Calculated properties

Compound, Symmetry, System, Method, Remark, E_form [eV]
tetragonal MnPd2Ga, No. 123, "neutral antisite palladium on the gallium sublattice (Pd(Ga)), 32-atom simulation cell, with respect to the elemental phases", MACE-MPA-0 (machine-learned potential), -, 0.20
monoclinic ZrTi2SnS8, No. 10, "neutral antisite tin on the titanium sublattice (Sn(Ti)) (site 2 of 2), 24-atom simulation cell, with respect to the elemental phases", HSE06+D3(BJ), doubtful: it includes the strain energy of another functional's geometry, 3.05
delafossite RhPdO2, -, "neutral vacant oxygen site (Va(O)), 28-atom simulation cell, with respect to the elemental phases", DFT-HSE06, doubtful: it includes the strain energy of another functional's geometry, 3.14
UFeSi, Pnma, "neutral Fe vacancy, 24-atom cell, from the pure elements", GAM, doubtful: it includes the strain energy of another functional's geometry, 1.15
trigonal HfPt4Se9Te, No. 156, "neutral antisite tellurium on the selenium sublattice (Te(Se)) (site 4 of 9), 45-atom simulation cell, with respect to the elemental phases", r²SCAN+D3(BJ), -, 0.16
tetragonal SrRu2GeP, No. 107, "neutral germanium self-interstitial (Ge(i)), 25-atom simulation cell, with respect to the elemental phases", DFT-HSE06, doubtful: it includes the strain energy of another functional's geometry, 3.02
CsRbAgSb, P21/m, "neutral Ag interstitial, 32-atom cell, from the pure elements", vdW-DF3-opt1, doubtful: it includes the strain energy of another functional's geometry, 1.58
tetragonal CrIr2Zn, No. 123, "neutral vacant chromium site (Va(Cr)), 32-atom simulation cell, with respect to the elemental phases", PET-OMat-S (machine-learned potential), -, 2.91
monoclinic ScIn6AlN8, No. 12, "neutral vacant indium site (Va(In)) (site 1 of 3), 32-atom simulation cell, with respect to the elemental phases", DFT-HSE06, doubtful: it includes the strain energy of another functional's geometry, 5.85
rhombohedral Ti2AlC, No. 166, "neutral antisite aluminum on the titanium sublattice (Al(Ti)), 28-atom simulation cell, with respect to the elemental phases", optPBE-vdW, doubtful: it includes the strain energy of another functional's geometry, 1.58
Pd4Cu5, Immm, "neutral Pd vacancy, 27-atom cell, Cu-rich", rev-vdW-DF2, doubtful: it includes the strain energy of another functional's geometry, 1.13
hexagonal Ta3AlB8, No. 191, "neutral interstitial oxygen atom (O(i)), 48-atom simulation cell, with respect to the elemental phases", r²SCAN+D3(BJ)-ATM, doubtful, -0.50
cubic Nb6PdGa, No. 200, "neutral antisite palladium on the gallium sublattice (Pd(Ga)), 32-atom simulation cell, with respect to the elemental phases", DFT-HSE06, doubtful: it includes the strain energy of another functional's geometry, -0.39
tetragonal Mg3Zn2Sn, No. 123, "neutral antisite zinc on the tin sublattice (Zn(Sn)), 54-atom simulation cell, with respect to the elemental phases", DFT-PBEsol, doubtful, 0.53
trigonal Sr3TaGa2O9, No. 164, "neutral vacant gallium site (Va(Ga)), 30-atom simulation cell, with respect to the elemental phases", SevenNet-0 (machine-learned potential), -, 8.69
trigonal InAuCuBi, No. 156, "neutral vacant indium site (Va(In)), 36-atom simulation cell, with respect to the elemental phases", DFT-r2SCAN, -, 1.35
tetragonal HfCoIn5, No. 123, "neutral vacant indium site (Va(In)) (11-fold site), 28-atom simulation cell, with respect to the elemental phases", SevenNet-0 (machine-learned potential), -, 0.40
tetragonal MgZrGa6, No. 123, "neutral vacant magnesium site (Va(Mg)), 32-atom simulation cell, with respect to the elemental phases", DFT-r2SCAN, doubtful, 0.15
rhombohedral Pb2CdSnTe4, No. 160, "neutral antisite lead on the tellurium sublattice (Pb(Te)) (next to 3 Pb and 3 Sn), 32-atom simulation cell, with respect to the elemental phases", DFT-HSE06, doubtful: it includes the strain energy of another functional's geometry, 2.05
cubic Ti6Rh7Al16, No. 225, "neutral antisite rhodium on the titanium sublattice (Rh(Ti)), 29-atom simulation cell, with respect to the elemental phases", rev-vdW-DF2, -, -0.22
tetragonal CuMn4GaSe8, No. 119, "neutral vacant selenium site (Va(Se)) (next to 1 Ga and 3 Mn), 28-atom simulation cell, with respect to the elemental phases", DFT-r2SCAN, -, 2.05
rhombohedral La6ZrO12, No. 148, "neutral oxygen self-interstitial (O(i)), 38-atom simulation cell, with respect to the elemental phases", DFT-HSE06, doubtful: it includes the strain energy of another functional's geometry, -0.02
CaNiCuSi2, I-4m2, "neutral Cu vacancy, 25-atom cell, from the pure elements", DFT-HSE06, doubtful: it includes the strain energy of another functional's geometry, 1.08
cubic Nb3Cr, No. 225, "neutral vacant niobium site (Va(Nb)) (next to 4 Cr and 4 Nb), Nb-rich limit, 32-atom supercell", TM, -, 3.27